[r2SCAN+SOC] HfTi₅Mo₂Ga₄ [C2/m], (001) in-plane biaxial strain of +2.4%: density of states within about 0.4 eV of the Fermi level = 0.561 states/eV per atom, energy relative to the unstrained cell = 14.87 meV/atom, mean in-plane stress, positive in tension = 5.934 GPa
[HSE06] BeHgS2 [I-42d]: calculated band gap = 2.54 eV
[HSE06] Pb₃C₂Ge [Cm]: calculated band gap = 0.00 eV
[r2SCAN+rVV10] orthorhombic NiGe, uniaxial [001] strain of +2%: calculated band gap = 0.00 eV
[r²SCAN] TbMn₂B₂ [I4/mmm] (remark: not the ground state): calculated band gap = 0.00 eV
[LDA] KBrCl₂ [R-3m], in the RbBrCl₂ lattice: lowest optical phonon at the zone centre (negative if imaginary) = 57.75 cm⁻¹, mean electronic relative permittivity = 3.609, long-wavelength refractive index (mean over directions) = 1.900, birefringence (extraordinary less ordinary index) = 0.640
[r2SCAN+D3(BJ)] Mg₃Pd₆AgAu₂ [C2/m]: density of states within about 0.4 eV of the Fermi level = 0.394 states/eV per atom, energy of mixing from MgPd2Ag and MgPd2Au in the P4/mmm structure = -1.067 meV/atom
[PBEsol] Al2Ga2TiO8 [C2/m]: mean electronic relative permittivity = 4.118, long-wavelength refractive index (mean over directions) = 2.029
[evGW@r2SCAN] MgSnO₃ [R32]: calculated smallest direct gap = 5.233 eV
[r²SCAN] LuAl₂Si₂ [P-3m1] (remark: without LO-TO splitting): highest zone-center phonon frequency = 385 cm⁻¹
[HSE06] WPt [P4/nmm]: lowest optical phonon at the zone centre (negative if imaginary) = 47.81 cm⁻¹
[TASK] Ac₄N₂Se₃ [C2/m], in the Ac₄N₂S₃ lattice: calculated smallest direct gap = 2.168 eV
[HSE06] In₂Al₂NSb₃ [P3m1]: calculated band gap = 0.00 eV
[r2SCAN+D3(BJ)] Hf₂AsTe₂ [C2/m]: lattice constant a = 6.695 Å, lattice constant b = 3.871 Å, lattice constant c = 10.16 Å, density = 8.880 g/cm³, mean distance to the nearest neighbour = 2.763 Å, mean distance from As to its 6 nearest neighbours = 2.692 Å
[HSE06] Ba₂CdC₃N₆ [C2/m]: calculated band gap = 3.75 eV
[r²SCAN] ZnGeN₂ [R-3m], (10-10) in-plane biaxial strain of +1%: lattice constant a = 2.953 Å, lattice constant c = 15.24 Å, density = 7.131 g/cm³, mean distance to the nearest neighbour = 2.069 Å, shortest distance from Ge to its first shell of neighbours = 2.024 Å, longest distance from Ge to its first shell of neighbours = 2.044 Å